First-principles data

transition-state theory on optB88-vdW//r²SCAN+rVV10 (no better than guessing on published processes) run on Cu₂O(100) representing native copper oxide (bridging OH density 5.6 nm⁻²) versus a-SiO₂ (OH density 4.1 nm⁻²), initial uptake of tricarbonyl(trimethylenemethane)ruthenium after the inhibitor aniline (100 Pa; a layer with a one-molecule gap in each cell wherever it stays), precursor pressure at the surface 10 Pa (remark: r2SCAN+rVV10 missed its lab check on sticking probabilities; first steps on ideal surfaces, not a film's selectivity; one patch of a glass that a learned potential made; the reference surface relaxed to a lower form; the slab has a lower form; this approach missed its lab check on selectivity; uptake on oxidised Cu is rough) finished: log₁₀ of the uptake selectivity ratio, oxidized Cu over SiO₂, at 150 °C = -14.6